α-PbO2-type MgH2 by HSE06 => calculated direct band gap 4.876 eV, hole eff. mass (directional harmonic avg.) 1.074 m0
Ta5CoSi2 (P-4m2, tetragonal) by r²SCAN => N(E) within ~0.2 eV of EF 0.622 states/eV per atom, arithmetic mean of the Voigt and Reuss shear moduli 85.87 GPa, E_Hill 227.1 GPa, c11 382.1 GPa, c12 124.9 GPa, c13 112.8 GPa
InFeRh4Al2 (P4/mmm) by PBEsol (remark: not the ground state) => lowest optical-branch frequency at the BZ center (negative for an imaginary mode) 113.4 cm-1
Mn2SbBi (R-3m, rhombohedral), same cell size and shape as Sc2SbBi by PBEsol => N(E) within ~0.2 eV of EF 0.408 states/eV per atom, mean carrier speed at the Fermi energy 6.900 10⁵ m/s, spin polarization near the Fermi level 34.16 %, arithmetic mean of the Voigt and Reuss shear moduli 16.77 GPa, E_Hill 42.50 GPa, c11 52.04 GPa